| Formula | Space group | System | Functional | Remark | Result |
|---|---|---|---|---|---|
| aqueous-phase Ge–F scission of Ge(OH)₃-F by HF | - | 3 additional explicit water molecules, 1 M etchant, associative pathway, not the lowest path found | DLPNO-CCSD(T)/CBS//B3LYP-D4 plus ωB97M-V/SMD solvation | this method missed its lab check | Gibbs energy of activation at 25 °C taken as the largest increase from the reactants or any preceding minimum 50.3 kJ/mol |
| α-cristobalite SiO2(101) with 4.9 single silanols per nm² | - | those unreacted O-H bonds that were held in place (4 per cell) around the step O-H* + HfCp(NMe2)3 → O-Hf(C5H5)(NMe2)2* + HNMe2, 1.6 nm² cell | finite-field PBEsol | not checked against measurements; the product may have lower forms; each bond is taken as a local mode | total stretching-mode intensity IIR after the reaction step (surface-normal field) 14 km/mol |
| gaseous SiH3(vinyl) | - | name: vinylsilane | binary-encounter-Bethe (BEB) theory on G0W0 levels//ωB97X-D3(BJ) | not checked against measurements | electron kinetic energy at the ionisation cross-section peak (E_peak) 66 eV |
| Ru(0001)-p(2×2)-O (θ = 1/4, hcp sites) | - | O atom (bonded to C and Si) of intact adsorbed Si(nPr)(OMe)3, adsorbate coverage of 0.57 per nm² | PBEsol ΔSCF on r²SCAN+rVV10 geometries | its lab check passed, but had no case like this | O 1s core-level binding energy (CLBE, Fermi-level reference, aligned to one measured peak) 532.67 eV |
| H₂* dissociation to 2 H* on the Mo(110) surface covered with 2.3 EtCp per nm² | - | slab cell with a surface area of 1.75 nm² | RPBE//rev-vdW-DF2 | an adsorbed state may be short-lived; it may split as it lands; the saddle has no imaginary mode on a rigid slab; the saddle is mainly another motion than the bond's breaking; the reactant is unbound in this method, so this means little | energy barrier for the surface reaction from the adsorbed initial state 0.01 eV |
| zinc-blende GaP | F-43m | Mg on Ga's site next to O on P's site, charge -1, spin 1/2, about Cs symmetry, nucleus: Ga with 3 P at 2.36 to 2.38 Å, with the most spin | DD-PBE0 on HSE06 geometries | the isotropic part lacks core polarization | ⁶⁹Ga isotropic hyperfine coupling 1764 MHz; axial hyperfine coupling constant b of ⁶⁹Ga (with A∥ = a + 2b) 80.2 MHz |
| isolated Si atom on a single MoTe₂ layer | - | - | transition-state theory on HSE06//r²SCAN+rVV10 with r²SCAN+rVV10's prefactor | the same calculation in r2SCAN+rVV10 missed its lab check on barriers; functionals disagree on its spin; only a scale, as the barrier is under 3 kT | rate constant k_hop(100 °C) per path, easiest direction 3.8e+10 s⁻¹; rate constant k_hop(250 °C) per path, easiest direction 8.5e+10 s⁻¹; rate constant k_hop(400 °C) per path, easiest direction 1.3e+11 s⁻¹ |
| initially clean Au(100) after adsorption of 23.8 F atoms per nm² | - | removal of one surface atom as AuF3(g), 1.34 nm² slab cell | RPBE//r²SCAN+rVV10 | not checked against measurements; a rebuilt layer, which a real surface needn't reach; an upper bound | removal energy at the easiest site found, with any ligands taken from the surface 1.09 eV |